Computed values

r²SCAN run on MgCuOF2 (space group No. 194) finished: ρ_calc = 3.31 g/cm³, decomposition energy ΔE_d (compound minus competing phases) = 249 meV atom⁻¹, cohesive energy per atom = 4.40 eV per atom, density of states at the Fermi level = 0.30 per eV per atom